Computed values

According to DFT (r2SCAN), an O atom (bonded to 4 In; 2.49 Å from the defect) at an O vacancy holding two H (charge +2; as one H on metal and a hydroxyl; the missing O was bonded to 2 In and 1 Ga; nearest metals Ga at 1.9 Å, In at 2.3 Å, In at 2.3 Å, Ga at 3.6 Å and In at 3.7 Å) in amorphous oxide of In and Ga in the atomic ratio 1:1 (remark: not checked against measurements; a learned potential made the glass; without the cell's charged background, about 0.2 eV higher per unit of positive charge; with the core hole its sign may differ) has an initial-state O 1s binding-energy shift (relative to its element's mean in the defect-free film) of 0.88 eV and an initial-state O 1s binding-energy shift (relative to the same atom without the defect) of 0.74 eV.
At the RPBE//rev-vdW-DF2 level, CH₂CHCHCH₂ adsorbed on Rh(111) (surface cell area 1.01 nm²) shows a mean adsorption energy per adsorbate (negative if bound) (1.0 per nm²) of -0.99 eV, a mean adsorption energy per adsorbate (negative if bound) (2.0 per nm²) of -0.87 eV, a mean adsorption energy per adsorbate (negative if bound) (3.0 per nm²) of -0.68 eV and a mean adsorption energy per adsorbate (negative if bound) (4.0 per nm²) of 0.02 eV.
According to r2SCAN-D4//ωB97X-D3(BJ), the fragmentation of an isolated Si(NCO)₃ molecule into Si(NCO)₂⁻ and NCO upon electron attachment (remark: not checked against measurements) has a thermochemical threshold energy at 0 K of 2.08 eV.
According to CCSD(T)//ωB97X-D3(BJ), the gas-phase dissociative ionization e⁻ + BHMeCl → BHCl + CH3⁺ + 2 e⁻ (remark: not checked against measurements) has a thermochemical threshold energy at 0 K of 14.27 eV.
At the r2SCAN+rVV10 level, Ga-doped zinc-blende AlN (83.3% of cations replaced) (no applied stress, one SQS realization with cell contents Ga₄₀Al₈N₄₈) shows a volume per cation site of 22.30 Å³.
At the DFT (r2SCAN) level, an O vacancy in amorphous In-Ga-Zn oxide (In:Ga:Zn = 2:3:1) (174-atom sample no. 8) (remark: a learned potential made the glass; not checked against measurements; the RPA puts such levels lower in energy; corrected for the glass's own relaxation) shows a transition level below conduction band (+2/0, between each charge's most stable site) of -0.27 eV.
According to harmonic transition-state theory on optB88-vdW//rev-vdW-DF2, the reaction Ru(CH2CHCH2)(CH2CCH2)(cod)* → Ru(CH2CHCH2)(cod)* + CH2CCH2* on Ru(0001) (cod: 1,5-cyclooctadiene) (remark: the same calculation in rev-vdW-DF2 missed its lab check on barriers; a bond is so stretched that an adsorbate may be little more than its pieces; the barrier may be far too high, as the path may not begin at the reactant's lowest pose) has a log10 of the forward rate constant in s⁻¹ (200 °C) of 8.9, a log10 of the forward rate constant in s⁻¹ (300 °C) of 9.6 and a log10 of the forward rate constant in s⁻¹ (400 °C) of 10.1.
According to r2SCAN with HSE06 band edges + a polaron self-interaction correction, a Ru atom occupying a Li lattice site in ferroelectric lithium tantalate (growth conditions chosen to minimise the dopant's formation energy, chemical potentials of 0 eV (Ru) and -2.96 eV (Li) referenced to the elements) (remark: not checked against measurements) has a formation energy with Fermi level at valence band top (charge 0) of 2.55 eV.